Simulation summary

Within DFT-PBEsol, cubic MgNi$_2$Ga (Pm$\bar{3}$m) is found to have a density of states within about 0.4 eV of the Fermi level of 0.542 states/eV per atom, a shear modulus (Hill average) of 45.99 GPa, a Young's modulus (Hill average) of 122.7 GPa, a highest zone-centre vibration of the computed cell of 334.1 cm⁻¹ and a Poisson's ratio (Hill average) of 0.334.